First-principles data

DFT-PBEsol gives HfBa2O4 (I4/mmm, tetragonal) a calculated bandgap energy of 3.33 eV.
PET-OMAD-S (machine-learned potential) predicts that WMoMgBaO8 (I-4, tetragonal) has a volume per atom of 13.7 Å3/atom.
DFT (r2SCAN) predicts that CrCo5O8 (R-3m, rhombohedral) has a highest spin magnetic moment among all atomic sites of 2.810 Bohr magnetons.
revTPSS gives KSbF6 (P42/mcm) (at 2.5 GPa) a calculated minimum direct band gap of 5.489 eV.